formula & case & theory & remark & result \\
\hline
normal-density SiO$_2$ continuous random network generated by bond switching & one CH4 molecule & transition-state theory on r2SCAN+rVV10 & not checked against measurements; the glass is a bond-switching model; uncertain by an order of magnitude or more; a real film may be far more permeable & log10 of the permeability in mol/(m s Pa) (dilute gas, 25 °C, median over 5 cells) -40.0; log10 of the permeability in mol/(m s Pa) (dilute gas, 200 °C, median over 5 cells) -30.9; log10 of the permeability in mol/(m s Pa) (dilute gas, 400 °C, median over 5 cells) -26.2; log10 of the permeability in mol/(m s Pa) (dilute gas, 900 °C, median over 5 cells) -21.4 \\
porous organosilicate glass (SiCOH) with two methyl groups to three Si (modelled as Si27C18O45H54) & one triplet O2 molecule, at one cell's bottleneck, centred 2.62 Å from the nearest atom of the undisturbed glass, closest contact O to H 2.75 Å & transition-state theory on r2SCAN+rVV10 & not checked against measurements; the glass is a bond-switching model; the search can miss sites where the gas takes an electron or reacts; may be far too high, as there is hardly a barrier; a lower path may be missing; the top is approximate, as no saddle converged; uncertain by an order of magnitude or more; a real film may be far more permeable & log10 of the permeability in mol/(m s Pa) (that cell's, dilute gas, 25 °C) -10.5; log10 of the permeability in mol/(m s Pa) (that cell's, dilute gas, 200 °C) -11.3; log10 of the permeability in mol/(m s Pa) (that cell's, dilute gas, 400 °C) -11.6 \\